Calculated properties

| crystal | space group | system | functional | result |
|---|---|---|---|---|
| AgMn₂TlTe₄ | I4̄2m | - | SevenNet-l3i5 (machine-learned potential) | lowest optical phonon at the zone centre (negative if imaginary) 36.85 cm⁻¹ |
| SrCuAsF | P4/nmm | - | vdW-DF2 | lowest optical phonon at the zone centre (negative if imaginary) 50.42 cm⁻¹ |
| Ta₂NbIr | Fm3̄m | - | r2SCAN | density of states within about 0.2 eV of the Fermi level 0.347 states/eV per atom; mean Fermi velocity 3.707 10⁵ m/s |
| BeCdGe₂As₄ | I4̄ | uniaxial ε_[001] = +2%, ε⊥ = 0 | r2SCAN | computed band gap 0.57 eV |